elementary step W(OH)F4* + * → WF4* + OH* on W(110)
functional: RPBE//rev-vdW-DF2
forward barrier Ea,fwd, referenced to the adsorbed reactant: 0.21 eV

CCH2CH2CH(O)CHC* → CCH2CHCH(O)CHC* + H* on Ru(0001)
functional: optB88-vdW//rev-vdW-DF2
remark: the same calculation in rev-vdW-DF2 missed its lab check
forward barrier Ea,fwd, referenced to the adsorbed reactant: 1.17 eV

the reaction cyclo[CH(SiCl2)CHCHCHCH]* → (Cp)* + SiCl2* on Si-terminated IrSi(011) (axes b < a < c)
functional: r²SCAN+rVV10//rev-vdW-DF2
remark: the same calculation in rev-vdW-DF2 missed its lab check
forward barrier Ea,fwd, referenced to the adsorbed reactant: 1.26 eV

CH2C* → CH2* + C* on Ni/Si-terminated NiSi(111)
functional: r²SCAN+rVV10//rev-vdW-DF2
remark: the same calculation in rev-vdW-DF2 missed its lab check; the saddle has no imaginary mode on a rigid slab
forward barrier Ea,fwd, referenced to the adsorbed reactant: 2.24 eV

CH3OH* → CH3O* + H* on Rh(111) precovered with 6.0 Cl/nm², 1.01 nm² cell
functional: rev-vdW-DF2
remark: this method missed its lab check on clean surfaces' barriers
forward barrier Ea,fwd, referenced to the adsorbed reactant: 1.06 eV
reverse Ea relative to isolated adsorbed products: 0.56 eV
Ea,app (from the gas-phase reactant): 0.31 eV
change in transition-state energy from the clean surface, with both energies relative to the gas: 0.15 eV

SiF4* → SiF3* + F* on Mo(321) precovered with 16.2 Si/nm², 1.11 nm² cell
functional: RPBE//rev-vdW-DF2
remark: the reactant is unbound in this method, so this means little
forward barrier Ea,fwd, referenced to the adsorbed reactant: 1.46 eV

reaction Mo(N(CH3)2)4* → Mo(N(CH3)2)3* + N(CH3)2* on Si-terminated tetragonal MoSi2(112) precovered with 15.7 Si per nm², 1.65 nm² cell
functional: rev-vdW-DF2
remark: this method missed its lab check on clean surfaces' barriers; the surface itself rearranges; the layer rearranges into a lower form than its reference; an adsorbed state may be short-lived; the barrier may be too high, as the path starts above the reactants' lowest state; the search may have missed a lower arrangement of the layer; the layer is metastable
forward barrier Ea,fwd, referenced to the adsorbed reactant: 0.66 eV

bond cleavage in CH3CH2CH2* yielding CH3CHCH2* and H* on the Mo/N-terminated (001) facet of β-phase Mo2N
functional: r²SCAN+rVV10//rev-vdW-DF2
remark: the same calculation in rev-vdW-DF2 missed its lab check
forward barrier Ea,fwd, referenced to the adsorbed reactant: 0.45 eV

decomposition of chemisorbed or physisorbed Ti(NH)Cl3 to surface-bound Ti(NH)Cl2 and Cl on N/Ti-terminated TiN(100)
functional: r²SCAN+rVV10//rev-vdW-DF2
remark: the same calculation in rev-vdW-DF2 missed its lab check
forward barrier Ea,fwd, referenced to the adsorbed reactant: 0.92 eV

the reaction Ir(CH2CHCHCH2)* → Ir(CH2CHCCH2)* + H* on Ir(211)
functional: optB88-vdW//rev-vdW-DF2
remark: the same calculation in rev-vdW-DF2 missed its lab check
forward barrier Ea,fwd, referenced to the adsorbed reactant: 0.86 eV

CH2OH* dissociation into CHOH* and H* on the Si-terminated C49-TiSi2(021) surface (a < c < b)
functional: rev-vdW-DF2
remark: this method missed its lab check
forward barrier Ea,fwd, referenced to the adsorbed reactant: 1.01 eV

the reaction SiClF2* → SiF2* + Cl* on Co/Si-terminated CoSi(100)
functional: RPBE//rev-vdW-DF2
remark: the top lies below the separated reactants or products
forward barrier Ea,fwd, referenced to the adsorbed reactant: 0.12 eV